{"compound": "wurtzite GaN", "space_group": "P63mc", "system": "Fe on Ga's site next to P on N's site, charge -1, spin 2, about Cs symmetry, nucleus: Ga with 4 N at 1.90 to 1.96 Å, 3.27 Å from the atom with the most spin, mean of 2 alike", "method": "DD-PBE0 on HSE06 geometries", "⁶⁹Ga quadrupole coupling constant [MHz]": -16.1, "net unpaired spin inside the atomic Voronoi polyhedron [electrons]": 0.006}
{"compound": "beta-Ga₂O₃", "system": "complex of a N dopant on an O site and a Fe dopant on a Ga site (N_O–Fe_Ga), charge +1, spin 5/2, on the Ga site with 6 O at a mean 2.00 Å and the O site with 3 Ga at a mean 1.87 Å, about Cs symmetry, nucleus: Ga with 4 O at 1.83 to 1.86 Å, 3.34 Å from the atom with the most spin, mean of 2 alike", "method": "HSE", "⁶⁹Ga quadrupole coupling constant [MHz]": 15.8, "EFG asymmetry (Vxx − Vyy)/Vzz": 0.54, "net unpaired spin inside the atomic Voronoi polyhedron [electrons]": 0.006, "PAW-sphere s spin population of the atom [electrons]": 0.002, "p contribution to the site's PAW-sphere spin magnetisation [electrons]": 0.003, "d-orbital spin population in the atom's PAW sphere [electrons]": 0.002}